First-principles data

| compound | space group | case | method | remark | result |
|---|---|---|---|---|---|
| triclinic CuMn2As2O8 | P-1 | - | PBEsol | - | volume per atom 12.5 Å^3/atom |
| tetragonal WPtNi | P4/nmm | - | PET-OMat-S (machine-learned potential) | - | polycrystalline shear modulus in the Voigt-Reuss-Hill approximation 88.00 GPa; E_VRH 234.4 GPa; c11 416.6 GPa; c12 128.0 GPa; c13 184.0 GPa; c33 281.9 GPa |
| W3TaSi8 | P4/mmm | - | PET-OMAD-S (machine-learned potential) | - | bulk elastic modulus 204 GPa |
| trigonal TlSiS3 | P-31m | - | vdW-DF3-opt1 | - | minimum optical phonon frequency ω_min at the Γ point (imaginary modes negative) 24.87 1/cm |
| trigonal PbSn2Te3 | P-3m1 | - | LDA | - | volume per atom 31.0 Å^3/atom |
| tetragonal SrMgScPt2 | I-4m2 | - | PBEsol | - | volume per atom 21.9 Å^3/atom |
| orthorhombic Sr2PbGeO4 | Pmm2 | - | r2SCAN | - | conduction-band effective mass 0.92 m0 |
| Ti3PtN | Pmmm | - | PBEsol | - | N(E) within ~0.2 eV of E_F 0.885 states/eV per atom |
| hexagonal IrGa2 | P-62m | - | SG4 | - | ΔH_f -0.41 eV atom⁻¹ |
| trigonal Mg4HgZnTe6 | P3m1 | using the Cd4HgZnTe6 cell parameters | HSE06 | - | mean nearest-neighbor separation 2.797 Å; mean Mg-site bond distance (CN = 4) 2.821 Å |
| ZrNbGe2Sb2 | P4mm | - | PBEsol | without LO-TO splitting | highest Γ-point phonon frequency 245 1/cm |
| tetragonal WNbCu3Al3 | P4mm | - | PBEsol | without LO-TO splitting | highest Γ-point phonon frequency 361 1/cm |